First-principles data

ωB97M-V//ωB97X-D3(BJ) gives gaseous GaMe2(GeH3) (name: (germyl)dimethylgallium) (remark: not checked against measurements) a vertical ionization energy of 9.03 eV, an adiabatic ionization energy of 8.12 eV, an adiabatic electron affinity of 0.42 eV and an anion vertical detachment energy of 1.21 eV. CCSD(T)//ωB97X-D3(BJ) gives gaseous Sc(NH2)3 (name: triamidoscandium) (remark: not checked against measurements) a vertical ionization energy of 9.10 eV and an adiabatic ionization energy of 8.47 eV. B2GP-PLYP-D3(BJ)//ωB97X-D3(BJ) predicts that gaseous GaCl3(AsH3) (name: (arsine)trichlorogallium) (remark: not checked against measurements) has a vertical ionization energy of 10.72 eV, a vertical electron affinity of 0.16 eV, an adiabatic electron affinity (the anion is in loosely held pieces) of 1.41 eV and an anion vertical detachment energy (the anion is in loosely held pieces) of 3.32 eV. PBE0-D3(BJ)//ωB97X-D3(BJ) gives gaseous InMe2(NMe3) (name: dimethyl(trimethylamine)indium) (remark: not checked against measurements) a vertical ionization energy of 5.86 eV, an adiabatic ionization energy of 4.90 eV, a vertical electron affinity of 0.22 eV, an adiabatic electron affinity of 0.77 eV and an anion vertical detachment energy of 1.12 eV.